Simulation summary

rhombohedral Nb4WSe10 (R3m, No. 160) by r2SCAN+rVV10 → mass density 6.75 g cm⁻³, energy relative to the most stable decomposition products 13 meV/atom, E_coh per atom 5.08 eV per atom, electronic density of states at the Fermi level N(EF) 0.32 per eV per atom
orthorhombic Sc4As3S (Cmmm, No. 65) by r2SCAN with the coupling to phonons → Sommerfeld coefficient γ (r2SCAN, SOC-corrected where applicable) 5.26 mJ/(mol K²)